Computed values

clean GaAs(110) surface under −3.0% in-plane strain, neutral P atom on As's site, 1.27 nm² cell / r²SCAN+rVV10 / average P-host bond distance d_avg (surface atomic layer) 2.32 angstrom / average phosphorus–host bond length (phosphorus in the second atomic layer) 2.34 angstrom / average phosphorus–host bond length (phosphorus in the third atomic layer) 2.36 angstrom / mean P–host nearest-neighbor distance in the fourth atomic layer 2.34 angstrom / average bond length between a P atom in the sixth atomic layer and its host neighbors 2.34 angstrom
H-covered diamond (110) surface, neutral P atom on C's site, 1.07 nm² cell / r²SCAN+rVV10 (remark: a carrier lies partly on the slab's underside; its electronic state is in doubt) / average phosphorus–host bond length (phosphorus in the second atomic layer) 1.71 angstrom / average phosphorus–host bond length (phosphorus in the third atomic layer) 1.70 angstrom / mean P–host nearest-neighbor distance in the fourth atomic layer 1.69 angstrom / mean P-host bond length in the fourth subsurface layer 1.69 angstrom